Simulation summary

## hexagonal NbSi2 (P6222, No. 180), randomly distributed O interstitials, N_defects/N_sites = 12.2/100
r2SCAN on PBEsol geometries results
density of states at the Fermi level: 0.30 states/(eV atom)

## one Ga atom on free-standing pristine monolayer 1T-HfSe2
r2SCAN+rVV10 results
remark: this method missed its lab check
binding energy (at its deepest site, against the free atom, positive if bound): 2.17 eV
energy relative to bulk Ga (at its deepest site): 0.87 eV

## 4H-SiC(0001) with a monolayer of H (one on each outermost Si atom), etch step (*C)3SiH + H2O(g) → (*C)2SiH(OH) + *CH (H2O breaking the Si-C back bond), simulation box with 0.98 nm² in-plane area
RPBE//r2SCAN+rVV10 results
remark: r2SCAN+rVV10 missed its lab check on barriers; on the hexagonally stacked one of this polytype's two terraces
activation barrier (from the adsorbed state): 2.77 eV
transition-state energy (relative to the separated reactants): 2.81 eV
reverse barrier: 1.27 eV
overall barrier (largest rise from any state to a later one): 2.81 eV

## sapphire (Al2O3), W incorporated on the Al sublattice (W_Al), charge state 0, 3 unpaired spins
HSE06 results
distance from W to O (the 3 nearest O): 2.03 Å
stretching force constant between W and O (the 3 nearest O): 14.7 eV/Å²
distance from W to O (the 4th to 6th nearest O): 2.08 Å
stretching force constant between W and O (the 4th to 6th nearest O): 11.1 eV/Å²

## a-SiCN:H with 21 at.% H (modeled as Si46N32C26H28), reaction Si-H + NH3 → Si-NH2 + H2 of one molecule with one Si-H bond, for a representative 1.47 Å bond between the Si under attack (bound to 1 H, 2 N, 1 C) and the leaving-group H (bound to 1 Si)
rev-vdW-DF2 on r2SCAN+rVV10 geometries results
remark: barely checked against measurements; the glass is a bond-switching model; other bonds change too; this glass's gap and easiest reactions may be those of defects; probably about 0.2 eV too low, to judge by coupled cluster on molecules; the highest of 2 saddles
transition-state energy (relative to the free gas and the empty glass): 2.06 eV
activation barrier (from the molecule's lowest state beside the bond): 1.65 eV

## gaseous MoI4⁻, quartet, anion of: molybdenum tetraiodide
B2GP-PLYP-D3(BJ)//ωB97X-D3(BJ) results
remark: the doublet is spin-contaminated, so the true gap may differ much
electronic energy of the doublet relative to the quartet: 0.44 eV

## alpha-quartz SiO2, H–B defect pair (H_i–B_Si), charge 0, atom: O with 1 H at 0.97 Å and 1 Si at 1.63 Å, 1.0 Å from the defect
HSE06 ΔSCF on r2SCAN geometries results
remark: such values missed their lab check
core-level O 1s binding-energy shift (relative to the perfect crystal): 0.29 eV

## H2 on Mo(111)
rev-vdW-DF2 results
zero-point energy change on adsorption: 0.09 eV
net Bader charge on the adsorbate: -0.16 e
work function change on adsorption (one adsorbate per 1.2 nm²): -0.05 eV
highest harmonic wavenumber of the adsorbate: 2717 cm-1

## pristine TiN(100), MoCl5 adsorbed on a full inhibitor layer of aniline (bound by aniline → C6H6N* + ½ H2; 4.5 per nm²), at a gas pressure of 10 Pa, in a 1.78 nm² simulation cell
transition-state theory on optB88-vdW//r2SCAN+rVV10 results
remark: not checked against measurements; it binds more strongly between the inhibitors; its electronic state is in doubt; the adsorbed precursor is ionized, so this holds only at about one per cell; with estimated vibrations
log10 of the equilibrium fractional coverage by the intact molecule, ignoring reactions (400 °C): -5.1

## isolated system of one neutral aluminum atom and one neutral gallium atom, lowest-energy state found, classical scattering from the repulsive branch, as a function of c.m. collision energy
scalar-relativistic MP2 results
remark: not checked against measurements
momentum-transfer cross section (at 100 eV): 3.02 Å²
momentum-transfer cross section (at 300 eV): 1.78 Å²
momentum-transfer cross section (at 1000 eV): 0.884 Å²
momentum-transfer cross section (at 3000 eV): 0.407 Å²

## antipolar orthorhombic (Pbca) ZrO2 with Ti on 6.25% of the cation sites, clamped to the polar phase's (001) plane at +1% biaxial strain, in its own lowest orientation, one quasi-random Zr30Ti2O64 cell
r2SCAN+rVV10 results
mean Bader charge of Ti: 2.35 e
mean Bader charge of Zr: 2.69 e
mean Bader charge of O: -1.33 e

## amorphous phase of In-Ga-Zn-O with 1:3:2 cation stoichiometry, Ga atom (bonded to 4 O at 1.84 to 1.87 Å), pristine, quenched model 3
LAK on r2SCAN geometries results
remark: such values missed their lab check; a learned potential made the glass; the sign means little, as η is near 1
quadrupole coupling C_Q of ⁷¹Ga: -7.7 MHz

## gaseous ZrCl2(NH2), name: amidodichlorozirconium
ωB97M-V//ωB97X-D3(BJ) results
Zr 4d share of the extra electron's orbital in the relaxed anion: 59 %
Zr 5s share of the extra electron's orbital in the relaxed anion: 36 %
root-mean-square radius of the extra electron's orbital in the relaxed anion: 2.0 Å

## amorphous In-Zn oxide (In:Zn = 5:1), In atom (bonded to 5 O and 1 H; to 5 O without the defect; 1.92 Å from the defect) at interstitial H (charge -1; as H on metal; nearest metals In at 1.9 Å, In at 1.9 Å, In at 2.1 Å, In at 3.0 Å and In at 3.2 Å)
LAK on r2SCAN geometries results
remark: such values missed their lab check, which had only other elements; a learned potential made the glass; usually not the lowest form at this charge
quadrupole coupling C_Q of ¹¹⁵In: -107 MHz

## Ru(CH3C(CH)CHC(CH2)CH3) on the Ru(10-15) surface
RPBE//rev-vdW-DF2 results
remark: the same calculation in rev-vdW-DF2 missed its lab check
formation energy (against Ru(s), CH4(g) and H2(g)): 6.51 eV

## Co–S bond in gas-phase CoS
r2SCAN-D4//ωB97X-D3(BJ) results
remark: not checked against measurements
bond dissociation energy at 0 K: 3.95 eV

## clean β-Ga2O3(010), reaction Ga* + TiF4(g) → [1 Ti in Ga's place, with 1 F adsorbed]* + GaF3(g) at a top Ga atom (originally bonded to 3 O), periodic surface cell, 1.37 nm² in area
r2SCAN+rVV10 results
remark: not checked against measurements; the surface is metastable, as it has a lower form
reaction energy of the conversion: 0.06 eV

## amorphous phase of In-Ga-Zn-O with 3:1:1 cation stoichiometry, Ga atom (bonded to 5 O; 3.97 Å from the defect) at interstitial H (charge -1; as H on metal; nearest metals In at 1.8 Å, In at 2.2 Å, Ga at 2.9 Å, In at 3.0 Å and Zn at 3.7 Å)
r²SCAN results
remark: such values missed their lab check; a learned potential made the glass; usually not the lowest form at this charge; includes a lasting rearrangement of the glass
quadrupole coupling C_Q of ⁷¹Ga: 15.7 MHz
field-gradient asymmetry η: 0.54

## H-loss channel forming C2H5⁻ in DEA to gaseous C2H6, parent molecule: ethane
B2GP-PLYP-D3(BJ)//ωB97X-D3(BJ) results
remark: not checked against measurements
thermochemical threshold energy at 0 K: 4.53 eV

## amorphous porous organosilicate (SiCOH) with a 2:3 molar ratio of methyl groups to silicon (Si27C18O45H54 structural model), reaction Si-CH3 + H2O → Si-OH + CH4 of one molecule with one Si-CH3 bond, attack at the Si of one SiO3C1 unit, 1.84 Å bond picked for low saddle-point energy, leaving C attached to 3 H and 1 Si at 110°, 111° and 111° to this bond
transition-state theory on r2SCAN+rVV10 results
remark: not checked against measurements; the glass is a bond-switching model; may be several orders of magnitude too high; includes a lasting rearrangement of the glass; no tunnelling or back reaction
log10 of the rate per bond in s⁻¹ (in equilibrium with the gas at 1 bar, 25 °C): -20.6

## pristine MgO(100), C atom (bonded to 2 O, and to O of the surface) of intact adsorbed CO2, at a coverage of 0.71/nm²
HSE06 ΔSCF on r2SCAN+rVV10 geometries results
remark: not checked against measurements; less sure, as electrons probably drifted into a level that the hole pulls down
core-level C 1s binding-energy shift (relative to C bonded to 2 O in gaseous CO2): -3.83 eV

## a-InGaZnO4 (low density, 5.24 g/cc), O atom (bonded to 2 In and 1 Ga; 3.09 Å from the defect) at an O vacancy (charge 0; the missing O was bonded to 2 In and 1 Ga; nearest metals In at 2.4 Å, In at 2.5 Å, Ga at 3.1 Å, Ga at 3.4 Å and In at 3.5 Å)
r²SCAN results
remark: such values missed their lab check; a learned potential made the glass
quadrupole coupling C_Q of ¹⁷O: 5.09 MHz
field-gradient asymmetry η: 0.72

## monoclinic HfO2 (P21/c, No. 14), baddeleyite form with β = 100° and a < b < c, stretched by the same strain in all directions in the (010) plane, thickness unconstrained
r²SCAN results
remark: past the first instability in r2SCAN
lowest phonon frequency (over a small supercell's wavevectors without the translations, negative if imaginary, at 5% biaxial strain): 2.17 THz
lowest phonon frequency (over a small supercell's wavevectors without the translations, negative if imaginary, at 6% biaxial strain): 1.85 THz

## w-AlN, Li incorporated on the Al sublattice (Li_Al)
HSE06 results
remark: a charge may not be stable
highest stable charge: 4 e